First-principles data

crystal  symmetry  system  functional  result
trigonal barium disilicide(11-20)  P-3m1, no. 164  thickness t = 10.1 Å  PET-MAD-S 1.6 (machine-learned potential)  surface energy 0.47 J m⁻²
HfTa2Nb2(10-10)  R-3m, no. 166  thickness t = 10.9 Å  DFT (PBEsol)  DOS within ~0.2 eV of EF 1.313 states/eV per atom
ordered Ga0.375Al0.625P0.625As0.375  Cm, no. 8  -  MS-B86bl  calculated max. energy gap near EF 1.649 eV; calculated energy gap between occupied and unoccupied states 1.649 eV
hexagonal YH3O3  P63/m  (0001) surface, 3.5 Å film  HSE12s  calculated direct gap Eg,dir 6.337 eV
BSiPN4  R3  neutral F interstitial, 49-atom cell, from the pure elements  DFT (PBEsol)  formation energy -1.49 eV
ordered Cd0.2Hg0.8S0.2Se0.8(100)  I-4m2, no. 119  thickness t = 4.3 Å  r2SCAN meta-GGA  average nearest-neighbor distance ⟨dNN⟩ 2.556 Å; vertical distance between the film's topmost and bottommost nuclei 2.849 Å; minimum interatomic distance 2.471 Å
HgZn2S3  R3m, no. 160  copper on the zinc site (site 1 of 2), 1 out of 8  DFT (PBEsol)  substitution energy E_sub 1.49 eV
Pd7Al3(110)  C2/m, no. 12  thickness t = 11.6 Å  DFT (PBEsol)  E_vac − EF 4.72 eV
CoAuSn2  P-3m1, no. 164  copper on the gold site, with 25% copper  r2SCAN meta-GGA  cell parameter a 4.075 Å; unit cell dimension c 5.257 Å; mean dopant–neighbour distance over the 8 closest atoms 2.718 Å; lattice volume change on a per-atom basis -1.785 %
ordered K1.25Li0.75O  P-43m, no. 215  -  DFT (PBEsol)  enthalpy of formation -1.06 eV atom⁻¹
Sc2W2C3(001)  C2/m, no. 12  thickness t = 10.3 Å  HSE06 hybrid DFT  E_vac − EF 4.42 eV
Ag2Ga2SSe3  C2  (100) surface, 16.3 Å film  GAM  ionisation energy 5.98 eV